Calculated properties

DFT (PBE) run on ordered AlP0.6As0.4(11-20) (R3m), 7.9 Å slab finished: ionization potential = 5.64 eV
DFT (PBE) run on rhombohedral Bi (R-3m) finished: unit cell dimension a = 4.579 angstrom, unit-cell edge length c = 12.13 angstrom, density = 9.450 g/cc, average nearest-neighbor distance ⟨d_NN⟩ = 3.105 angstrom, shortest interatomic distance = 3.105 angstrom [experimental value: a = 4.546 Å (rhombohedral), density 9747 kg/m³]